Calculated properties

Calculations on Ca₃PN (100) covered by NbRu (101) with r2SCAN+rVV10 with HSE06 band edges (remark: this method failed a lab check: a barrier's change between two metals on one substrate) yield a Schottky barrier Φ_n of 1.04 eV and a Schottky barrier Φ_p of 0.58 eV.
Calculations on the Hf₀.₉Si₀.₁O₂/Ga₂AsP heterojunction with r2SCAN with hybrid band edges (remark: a learned potential made the glass; this method failed its lab check) yield a conduction-band edge of Hf₀.₉Si₀.₁O₂ above that of Ga₂AsP of 1.843 eV and a valence-band edge of Ga₂AsP above that of Hf₀.₉Si₀.₁O₂ of 2.821 eV.
Calculations on WSe₂ (0001) covered by MgPd (111) with r2SCAN+rVV10 with HSE06 band edges (remark: this method failed a lab check: a barrier's change between two metals on one substrate) yield a Schottky barrier Φ_n of 0.58 eV and a Schottky barrier Φ_p of 0.83 eV.
Calculations on Y2C on 3C-SiC(110) with r2SCAN with HSE06 band edges (remark: this method failed its lab check) yield a Schottky barrier Φ_n of 1.00 eV and a Schottky barrier Φ_p of 1.23 eV.